Calculated properties

Within GAM, ordered Mg₀.₅Zn₀.₅Se (space group R3m) is found to have a hole mass (harmonic mean over directions) of 0.346 m_e, a shear modulus (Hill average) of 20.18 GPa, a Young's modulus (Hill average) of 52.48 GPa, an elastic constant C11 of 77.14 GPa and an elastic constant C12 of 29.02 GPa.
Within r2SCAN+D3(BJ), BeZnI₂Br₂ (space group C2) (remark: doubtful) is found to have a hole mass (harmonic mean over directions) of 1.352 m_e.
Within DFT (PBEsol), NaLi₃Sr₂Se₄ (space group Cm) is found to have a hole mass (harmonic mean over directions) of 0.554 m_e, a shear modulus (Hill average) of 23.07 GPa, a Young's modulus (Hill average) of 57.42 GPa, a highest zone-centre vibration of the computed cell of 352.1 cm⁻¹, an energy of mixing from Li2SrSe2 and Na2SrSe2 in the P-3m1 structure of 19.17 meV/atom and a Poisson's ratio (Hill average) of 0.244.
In5AlP6 (space group P3m1) was studied in DFT (PBEsol), where its hole mass (harmonic mean over directions) equals 0.197 m_e, its shear modulus (Hill average) equals 33.36 GPa, its Young's modulus (Hill average) equals 86.27 GPa, its elastic constant C11 equals 117.1 GPa and its elastic constant C12 equals 50.45 GPa.